amorphous 1:1:4 indium-gallium-zinc oxide, In atom (bonded to 5 O at 2.02 to 2.26 Å), defect-free, quenched sample 2 / LAK on r²SCAN geometries (remark: such values missed their lab check, which had only other elements; a learned potential made the glass) / ¹¹⁵In quadrupolar coupling constant C_Q: -162 MHz